First-principles data

An O atom (bonded to 1 In and 2 Ga; 2.55 Å from the defect) at an O vacancy holding one H (charge -1; as H on metal; the missing O was bonded to 2 Ga and 1 Zn; nearest metals Ga at 1.4 Å, Ga at 1.4 Å, Zn at 1.9 Å, Ga at 3.8 Å and In at 3.8 Å) in amorphous InGaZnO4 of low density (5.24 g/cm³) was studied in HSE06 on r2SCAN geometries (remark: such values missed their lab check; a learned potential made the glass; metals trap two of the electrons, and in HSE06 such forms are almost never as stable as charge +1), where its quadrupole coupling C_Q of ¹⁷O equals 5.33 MHz.